First-principles data

AuGa5Te8 (P-42m), neutral Ga-on-Te antisite (next to 1 Au and 2 Ga), 28-atom cell, from the pure elements
functional: DFT (PBEsol)
E_f: 1.26 eV

monoclinic ordered In0.25Al0.75P0.25As0.75 (#6), neutral phosphorus self-interstitial, 32-atom cell
functional: HSE06 hybrid DFT
calculated largest energy gap near the Fermi level: 0.486 eV
calculated energy gap between occupied and unoccupied states: 0.000 eV

tetragonal Mg2Pt (#140), (101) slab, 14.7 Å film
functional: DFT (PBEsol)
work function φ: 3.87 eV

trigonal TaNbN (#164)
functional: DFT (PBEsol)
V/N: 13.3 A^3/atom